1. MgGa [P-6m2]: HSE12 DOS within ~0.2 eV of E<sub>F</sub> 0.312 states/eV per atom, Fermi-surface average of v<sub>F</sub> 13.81 10⁵ m/s
2. Ba2Mg3In4Al [C222], Sn substituting for Mg (4-fold site), 1 in 9: PET-MAD-S 1.6 (machine-learned potential) energy of substitution -0.11 eV
3. Zr<sub>2</sub>Nb<sub>2</sub>Pd [I4/mmm]: rSCAN DOS within ~0.4 eV of E<sub>F</sub> 0.867 states/eV per atom
4. LaZnSi [P-6m2]: DFT (r2SCAN) formation energy per atom -0.72 eV per atom
5. LaScTl₂Se₄ [No. 10], Zn-on-Tl substitution (ZnTl) (site 2 of 2), substituted fraction x = 1/8: DFT (r2SCAN) total magnetization of the cell 1 μ_B, largest on-site spin moment 0.256 μ_B
6. CaTi2O4-type magnesium aluminum oxide: DD-PBE0 calculated largest gap near E<sub>F</sub> 8.699 eV, calculated E<sub>gap</sub> (HOMO-LUMO) 8.699 eV
7. MgSnN<sub>2</sub> (magnesium tin nitride) [I-42d], (110) facet, 8.5 Å film: DFT (r2SCAN) E<sub>vac</sub> − E<sub>CBM</sub> 4.27 eV
8. La<sub>2</sub>PtGa(100) slab [P2<sub>1</sub>/m], 17.1 Å film: hybrid DFT (HSE06) DOS within ~0.2 eV of E<sub>F</sub> 0.699 states/eV per atom
9. YNbN<sub>2</sub>O(010) slab [Pmc2<sub>1</sub>], 12.3 Å film: hybrid DFT (HSE06) average nearest-neighbor distance 2.007 Å, extent of the slab's atomic coordinates along the surface normal 10.69 Å, shortest interatomic distance d<sub>min</sub> 1.866 Å
10. ordered In<sub>0.25</sub>Al<sub>0.75</sub>As<sub>0.75</sub>Sb<sub>0.25</sub> [P3m1]: hybrid DFT (HSE06) formation energy per atom -0.43 eV per atom
11. FePt<sub>3</sub>Cu<sub>2</sub> [Cmmm]: hybrid DFT (HSE06) (remark: doubtful: it includes the strain energy of another functional's geometry) formation energy per atom -0.36 eV per atom
12. Ga3NP2 [Imm2], (010) surface, 10.9 Å film: HSEsol calculated energy band gap 1.10 eV
13. ordered In<sub>0.25</sub>Ga<sub>0.75</sub>N [R3m], C<sub>N</sub> (site 3 of 4), 25% C: DFT (r2SCAN) unit cell dimension a 3.251 Å, unit cell dimension c 33.16 Å, avg. dopant–NN distance (4 neighbors) 2.118 Å, relative change in mean atomic volume 1.566 %
14. La<sub>3</sub>NPSb(010) slab [P2<sub>1</sub>/m], 12.9 Å film: r2SCAN+SOC (remark: doubtful: it includes the strain energy of another functional's geometry) surface energy per unit area 1.00 J m-2
15. SrCuFe<sub>2</sub>F<sub>8</sub> [Cmmm]: DFT (PBEsol) formation energy per atom -2.31 eV per atom
16. ZrTaSn<sub>2</sub>Se<sub>8</sub> [P2/m], atomically thin sheet, 1 layer: HSE06+D3(BJ) (remark: doubtful: it includes the strain energy of another functional's geometry) formation energy per atom -0.62 eV per atom
17. AlN (aluminium nitride) [Fm-3m], Mn<sub>Al</sub>, 1 in 16: hybrid DFT (HSE06) calculated E<sub>gap</sub> (HOMO-LUMO) 1.595 eV, total magnetization of the cell 2 μ_B, largest on-site spin moment 1.969 μ_B
18. InGa<sub>5</sub>Sb<sub>6</sub> [P2], Sn<sub>Ga</sub> (site 2 of 3), 1 in 10: DFT (LDA) (remark: doubtful: it includes the strain energy of another functional's geometry) energy of substitution 0.78 eV
19. WIr<sub>2</sub>Pd [P-6m2], Au<sub>Pd</sub>, under +0.75% of biaxial strain in the (0001) plane, 25% Au: DFT (LDA) DOS within ~0.4 eV of E<sub>F</sub> 0.627 states/eV per atom
20. HfWO4 [I41md], (110) surface, 7.2 Å film: DFT (PBEsol) (remark: doubtful: the gap is so narrow that the bands may be crossed or inverted) calculated lowest direct band-gap energy E<sub>dir</sub> 0.334 eV
21. Ag3Hg2In3Te8 [P-4], Al substituting for Hg (site 1 of 2), 1 in 4: WC calculated E<sub>gap</sub> (HOMO-LUMO) 0.000 eV
22. PtZn4Ag4 [Cm]: DFT (PBEsol) cell volume per atom 15.2 A^3/atom
23. orthorhombic CuGeO3 [Pmma], sheet, 1 layer: rVV10 (remark: not the ground state; doubtful: the run may have ended in a false, metastable or unconverged electronic or spin state) workfunction 6.46 eV
24. K<sub>2</sub>CoSnO<sub>4</sub> [I-4]: PBEsol+DMFT largest long-lived d-shell local moment in the paramagnetic state 2.853 μ_B, largest unscreened (instantaneous) d-shell local moment 2.884 μ_B
25. MgRh<sub>2</sub>In [Cmcm]: AM05 formation energy per atom -0.49 eV per atom
26. MgLaCu [P-62m], V<sub>La</sub><sup>0</sup>, 27-atom cell, from the pure elements: N12 (remark: doubtful: it includes the strain energy of another functional's geometry) formation enthalpy 2.78 eV
27. Ni<sub>5</sub>SiAs [P4/mmm], Ge<sub>As</sub>, 1 in 4: DFT (LDA) (remark: doubtful: it includes the strain energy of another functional's geometry) energy of substitution 0.01 eV
28. TiTaW<sub>2</sub>Co<sub>12</sub> [Amm2], V<sub>W</sub><sup>0</sup> (site 1 of 2), 32-atom cell, from the pure elements: DFT (PBEsol) (remark: doubtful: the cells may be in different spin or electronic states, so their differences needn't come from the stated change) formation enthalpy 3.96 eV
29. LiCrSe<sub>2</sub>(11-20) slab [R-3m], 7.3 Å film: DFT (r2SCAN) E<sub>vac</sub> − E<sub>CBM</sub> 4.66 eV
30. Zr3TaSe8 [R-3m]: r2SCAN+rVV10 cell volume per atom 25.2 A^3/atom
31. δ-Pd<sub>2</sub>Al<sub>3</sub>, W<sub>Al</sub> (6-fold site), 3.7% W: DFT (r2SCAN) DOS within ~0.4 eV of E<sub>F</sub> 0.289 states/eV per atom
32. BeP2 [C2/c], Rh substituting for P (site 1 of 5), 1 in 16: GW (G₀W₀@r2SCAN) calculated largest gap near E<sub>F</sub> 1.347 eV, calculated E<sub>gap</sub> (HOMO-LUMO) 1.347 eV